DFT results

Formula	Case	Method	Remark	Ground-state QTAIM charge of Hf [e]	Bader charge on Hf in the core-hole state, including the charge of the hole [e]	Range of initial-state Hf 4f7/2 core-level shifts among like atoms (max − min) [eV]
clean (-111) face of HfO2 in the monoclinic phase	surface Hf atom (bonded to 6 O, and to F of the adsorbate; 1.1 Å below the adsorbate-free surface's top heavy atom; one of 3 alike) beside reacted TaF5 (split into F4Ta (on Hf and O) and F (on Hf)), adsorption density 0.76 nm⁻²	r2SCAN on r2SCAN+rVV10 geometries	other products may be lower	2.65	2.80	0.17